Simulation summary

(110) ZnF2, ligand transfer F* + NbCl5 → Cl* + NbFCl4, which hands Cl to a top Zn atom (originally bonded to 5 F), surface unit cell of 1.65 nm² by RPBE//r2SCAN+rVV10 (remark: not checked against measurements) → energy of the most strongly bound state found (relative to the separated reactants) -0.11 eV
amorphous Al2O3 (7.2 F nm⁻²), ligand transfer F* + Al(C2H5)3 → C2H5* + AlF(C2H5)2, which hands C2H5 to a top Al atom (originally bonded to 2 O and 2 F), surface unit cell of 1.11 nm² by RPBE//r2SCAN+rVV10 (remark: not checked against measurements; one patch of a glass that a learned potential made; the surface is metastable, as it has a lower form) → energy of the most strongly bound state found (relative to the separated reactants) -1.08 eV, reaction energy (from the most strongly bound state found to the separated products) 0.90 eV
(111) CdF2, ligand transfer F* + AlCl(CH3)2 → Cl* + AlF(CH3)2, which hands Cl to a top Cd atom (originally bonded to 7 F), surface unit cell of 1.50 nm² by HSE06-D3(BJ)//r2SCAN+rVV10 (remark: not checked against measurements) → energy of the most strongly bound state found (relative to the separated reactants) -3.05 eV, reaction energy (from the most strongly bound state found to the separated products) 1.99 eV
LaF3(0001), ligand transfer F* + BCl3 → Cl* + BFCl2, which hands Cl to a top La atom (originally bonded to 9 F), 1.33 nm² cell by rev-vdW-DF2//r2SCAN+rVV10 (remark: not checked against measurements) → energy of the most strongly bound state found (relative to the separated reactants) -1.75 eV, reaction energy (from the most strongly bound state found to the separated products) 1.10 eV
alpha-AlF3(11-20), ligand transfer F* + Al(CH3)3 → CH3* + AlF(CH3)2, which hands CH3 to a top Al atom (originally bonded to 5 F), surface unit cell of 1.39 nm² by RPBE//r2SCAN+rVV10 (remark: not checked against measurements) → energy of the most strongly bound state found (relative to the separated reactants) -1.43 eV, reaction energy (from the most strongly bound state found to the separated products) 1.21 eV
amorphous HfO2 (6.7 F nm⁻²), ligand transfer F* + HI → I* + HF, which hands I to a top Hf atom (originally bonded to 5 F and 1 O), surface unit cell of 1.19 nm² by r2SCAN+rVV10 (remark: not checked against measurements; one patch of a glass that a learned potential made; the surface is metastable, as it has a lower form) → energy of the most strongly bound state found (relative to the separated reactants) -0.74 eV, reaction energy (from the most strongly bound state found to the separated products) 1.03 eV